Simulation summary

At the r2SCAN+D3(BJ) level, Zr3S2Te2Se2 in P1 (P1 order with 60% unlike pairs) shows a formation energy of -1.49 eV per atom.
At the HSE06 level, Sn3CuAu2 in R-3c shows a bulk modulus of 82 GPa.
At the r2SCAN+D4 level, Cd2HgTe3 in P3m1 shows a volume of 34.9 Å³ per atom.
At the r2SCAN+SOC level, CsErO2 in R-3m shows a magnetic moment of 0.74 μB per atom.
According to SCAN, CV2 in P-3m1 (+2% biaxial strain in the (11-20) plane, other dimensions held) has a calculated band gap of 0.00 eV. When unstrained VC0.5 (alloy, orthorhombic, Pbcn) is measured, the band gap is 0 eV (a metal, no gap).
According to r2SCAN, PbCu3InS4 in Ama2 (on the lattice of BaCu3InS4) has a median energy of the optical transitions of 3.983 eV.
At the PBEsol level, Sr5La in P4/mmm shows a formation energy of 0.07 eV per atom.
According to PET-MAD-S 1.6 (machine-learned potential), RaIrPdSe6 in P-6m2 (remark: doubtful: it relaxed to a cell whose proportions differ from the given one's by over 8%) has a volume of 27.1 Å³ per atom.